Computed values

HSE06 ΔSCF on r2SCAN+rVV10 geometries predicts that a surface Ga atom (bonded to 4 O, and to N of the adsorbate; 1.0 Å below the adsorbate-free surface's top heavy atom) beside intact adsorbed SiH3(NMe2) on amorphous InGaZnO4 surface at a coverage of 6.9 OH per nm² (θ = 0.86 nm⁻²) (remark: its lab check passed, but had no case like this; one small patch, and a learned potential made the glass; the surface is metastable, as it has a lower form; partly dissociated, with a bond stretched by over 18%) has a XPS chemical shift of Ga 2p3/2 from the substrate component of 0.18 eV.
r2SCAN on r2SCAN+rVV10 geometries gives an O atom (in C2H6GaO; bonded to H and Ga; accepting an H bond from O) of the adsorbed product of the step O-GaEt2* + H2O → O-GaEt(OH)* + C2H6 (earlier: GaEt3 binds at O-H and loses Et as C2H6) on SiO2(101) (α-cristobalite, single SiOH: 4.9 nm⁻²) (θ = 0.61 nm⁻²) (remark: the product may have lower forms) a Bader effective charge of oxygen in the ground state of -1.27 e, a Bader charge on core-ionised O, counting the hole's positive charge of -0.75 e and a Bader electrons gained by the adsorbate upon core-hole creation (overestimates the charge transfer) of 0.15.
r2SCAN + dilute-defect thermodynamics gives a Nb-on-Al antisite defect (Nb_Al) in tetragonal Al-Nb compound Al3Nb [I4/mmm] (TiAl3 prototype, Wyckoff site with 4 equivalent positions per conventional cell, site symmetry -4m2) (remark: not checked against measurements) an effective defect formation energy E_f,eff from the local Arrhenius slope of concentration at 300 °C, stoichiometric compound of 2.49 eV, an apparent activation energy of defect formation at 300 °C for a 0.2 at.% Al excess of 4.98 eV and an apparent activation energy of defect formation at 300 °C for a 0.2 at.% Nb excess of 0.63 eV.
ωB97X-D3(BJ) predicts that gaseous Ir(C5Me5)(CO)2 (name: dicarbonyl(pentamethylcyclopentadienyl)iridium) has a min. Ir-C distance (centre to ligand) of 1.860 Å, a largest Ir–C separation between centre and ligand of 2.279 Å, a C–Ir–C angle of 90 ° and a C-Ir-C5Me5 angle of 135 degrees.
r2SCAN+rVV10//rev-vdW-DF2 predicts that MoBr2* → MoBr* + Br* on Mo(110) precovered with 23.2 B/nm² (slab area 1.12 × 10⁻¹⁴ cm² per cell) (remark: the same calculation in rev-vdW-DF2 missed its lab check on clean surfaces' barriers; no saddle, as the path falls straight to the products) has a maximum energy along the proposed reaction path, relative to the adsorbed reactant of 0.01 eV and a proposed-path peak energy vs. separately adsorbed products of 0.45 eV.
HSE06 on r2SCAN geometries gives an O atom (bonded to 3 In and 1 Zn; to 2 In and 1 Zn without the defect; 2.78 Å from the defect) at interstitial H (charge -1; as H on metal; nearest metals Zn at 1.7 Å, In at 1.9 Å, In at 2.6 Å, Zn at 2.7 Å and In at 3.0 Å) in amorphous multicomponent oxide with In, Ga and Zn cations in a mole ratio of 2:1:1 (remark: such values missed their lab check; a learned potential made the glass; usually not the lowest form at this charge) a ¹⁷O C_Q of 3.62 MHz.
transition-state theory on r2SCAN+rVV10 predicts that the reaction MoF6 → MoF6* (between the inhibitors) at a full inhibitor layer of ethanol (bound by EtOH → C2H5O* + ½ H2; 6.7 per nm²) on bare TiN(100) (1.78 nm² cell, gas at 10 Pa) (remark: not checked against measurements; each molecule is taken to wait as the bound ion; from a constrained structure, not a true saddle; the top may be a constrained point on the way into the layer; with estimated vibrations) has a log k_b (base 10, backward reaction, s⁻¹) at 400 °C of -0.1.
rev-vdW-DF2//r2SCAN+rVV10 predicts that the reaction Zr(acac)2* + 2 F* → Zr vacancy + ZrF2(acac)2(g) at a top Zr atom (originally bonded to 6 F) on β-ZrF4(-111) surface (periodic surface cell, 1.80 nm² in area) (remark: not checked against measurements) has an E_des of the etch product of 2.03 eV.
RPBE//rev-vdW-DF2 gives the reaction 31 Mo(s) + Mo((CH3)3CN)2(N(CH3)2)2(g) → 12 Mo2C(s) + 4 Mo2N(s) + 15 H2(g) (remark: this method missed its lab check, putting depositions too far uphill) an electronic energy of reaction of -0.88 eV, a Gibbs free energy of reaction at 200 °C and 1 bar partial pressure of each gas of -12.23 eV, a Gibbs free energy of reaction at 300 °C and 1 bar partial pressure of each gas of -13.83 eV and a Gibbs free energy of reaction at 400 °C and 1 bar partial pressure of each gas of -15.50 eV.
HSE06 on r2SCAN+rVV10 geometries predicts that a substrate-free TiO2 film (tetragonal rutile, P42/mnm) with (001) orientation and 7 layers of cations (clean slab) (remark: not checked against measurements; the k-mesh can miss a band edge) has an average ionization potential of the two surfaces of 6.77 eV, an electron affinity averaged over both surfaces of 3.42 eV and a calculated energy gap (counting any surface states) of 3.4 eV.
CCSD(T)//PBE0-D3(BJ) gives the gas-phase reaction BI → B + I (remark: not checked against measurements) a bond dissociation enthalpy at 298 K of 327.2 kJ/mol.
r2SCAN+rVV10 gives NEtMe2 adsorbed on bare Cu(111) (coverage 1.14 per nm², intact) a surface deformation energy of 0.13 eV, a ΔE_def of the adsorbate of 0.09 eV, an interaction term of the adsorption energy, with adsorbate and surface in their deformed geometries of -1.25 eV and a ΔE_c,nl on adsorption (nonlocal dispersion term) of -0.49 eV.
optB88-vdW//rev-vdW-DF2 predicts that cleavage of a bond to H in SiHN(C(CH3)(NCH3))(CH3)* forming SiN(C(CH3)(NCH3))(CH3)* and H* on ruthenium (10-11) (remark: not checked against measurements) has a surface reaction energy ΔE, each adsorbate in its own cell of -0.45 eV.
transition-state theory on rev-vdW-DF2//r2SCAN+rVV10 predicts that the reaction O-H* + HfCp(OMe)3 → O-Hf(C5H5)(OMe)2* + MeOH (HfCp(OMe)3 = (cyclopentadienyl)trimethoxohafnium) on a-HfO2 with a surface OH coverage of 6.7 per nm² (at a gas pressure of 10 Pa, in a 1.19 nm² simulation cell) (remark: this method missed its lab check on sticking probabilities; one patch of a glass that a learned potential made) has an Arrhenius activation energy of the surface reaction starting from the adsorbed state at 250 °C of 0.70 eV, a log10(k/s⁻¹) from the adsorbed state at 250 °C of 7.0 and a base-10 logarithm of the reactive sticking coefficient, 250 °C of 0.0.
PBEsol on HSE06 geometries predicts that a Pt interstitial defect (Pt_i) in diamond cubic Si (charge +1, spin 1/2, about C2h symmetry, nucleus: Si with 4 Si at 2.35 to 2.37 Å, 3.75 Å from the atom with the most spin, mean of 4 alike) (remark: probably depends on the cell's size; the isotropic part lacks core polarization) has a ²⁹Si isotropic hyperfine coupling constant of -4.91 MHz and an anisotropic ²⁹Si hyperfine constant b (A∥ = a + 2b) of -1.43 MHz.
DFT-r2SCAN predicts that interstitial O in amorphous In-Zn-O with an In/Zn atomic ratio of 5/1 (at a site where it rests at charge 0 as a peroxide ion, with O bonded to In at 2.31 Å, In at 2.36 Å, In at 2.42 Å, and O bonded to Zn at 2.06 Å, In at 2.20 Å, In at 2.39 Å, Fermi level at the conduction band minimum, against ½O2) (remark: a learned potential made the glass; not checked against measurements, and a related check on crystals missed; a single hole may be bound too weakly; one site in one model; a lower form of another sort isn't counted) has a defect formation energy E^f[X^q] for q = -1 of 0.54 eV.
r2SCAN ΔSCF on r2SCAN+rVV10 geometries predicts that a Cl atom (bonded to Zr, and to Al of the surface; one of 4 alike) of intact adsorbed ZrCl4 on bare NiAl(110) (coverage 1.08 per nm²) (remark: its lab check passed, but had no case like this) has a Cl 2p3/2 binding energy (referenced to the Fermi level, calibrated to one measured line) of 198.75 eV.
DFT-HSE06 gives hexagonal Ta3AlC2 (tantalum aluminum carbide) [P63/mmc] (at the r2SCAN equilibrium geometry) (remark: this method found a gap on its coarse mesh, which may be false) an average Fermi velocity of 5.67 ×10⁵ m/s.
HSE06//r2SCAN+rVV10 predicts that fluorinated bixbyite In2O3(111), with 3.4 bridging F per nm², after replacing 2.3 O per nm² by 2 F each (1.78 nm² cell) (remark: a rebuilt layer, which a real surface needn't reach) has a VBM position of the slab on the absolute vacuum scale of -8.27 eV and a lowest unoccupied state of the slab, referenced to the vacuum level of -5.46 eV.
HSE06 (relaxed in HSE06) + transition-state theory with r2SCAN prefactors gives interstitial H in amorphous Ga-Zn oxide (Ga:Zn = 5:1) (174-atom sample no. 2) (remark: a learned potential made the glass; the activation energy is too high, to judge by measurements) an activation energy for defect diffusion (charge +1, 100–400 °C) of 0.85 eV and a log10 of the diffusion pre-exponential factor D_0 in cm²/s, charge state +1, 100 to 400 °C of -2.6.
transition-state theory on ωB97M-V//PBE0-D3(BJ) predicts that the gas-phase reaction NbCl5 + NH3 → NbCl4(NH2) + HCl (remark: not checked against measurements; the barrier from the reactants' complex may be much higher) has a log10 k_eff (s⁻¹) per molecule at 100 Pa co-reactant pressure and 200 °C of -0.8, a log10 k_eff (s⁻¹) per molecule at 100 Pa co-reactant pressure and 300 °C of -0.2 and a log10 k_eff (s⁻¹) per molecule at 100 Pa co-reactant pressure and 400 °C of 0.3.
DFT-PBEsol gives the Σ29 [11-2](423) STGB in FCC Rh (remark: not checked against measurements) a work of separation into two free surfaces of 4.09 J/m².
r2SCAN ΔSCF on r2SCAN+rVV10 geometries gives a surface O atom (bonded to H and 2 Zn; donating an H bond to O; 0.1 Å above the adsorbate-free surface's top heavy atom) beside intact adsorbed MeOH on hydroxylated (0001) slab of wurtzite ZnO (bridging OH: 5.6 nm⁻²) (θ = 0.92 nm⁻²) (remark: the slab has an unscreened polarization field; the slab's own field lowers the top's lines by roughly 0.2 eV against the substrate's; a bond of the surface opens) an O 1s binding energy (referenced to the vacuum level of the adsorbate-free surface, calibrated to one measured line) of 533.94 eV, a XPS chemical shift of O 1s from the substrate component of 0.67 eV and an O 1s CLS in the initial-state approximation, relative to the substrate peak of -0.26 eV.
PBEsol (partly with r2SCAN force constants) + T-matrix and Boltzmann transport gives N on O's site in α-Al2O3 [R-3c] (neutral, 1 unpaired electron, 1e20 defects/cm³, averaged over directions) (remark: the same calculation in r2SCAN missed its lab check; leaves out scattering by the defect's spin or reorientation) a drop in κ_lat at T = 300 K of 3.1 % and a defect-induced thermal resistivity at 300 K of 0.89 m K/kW.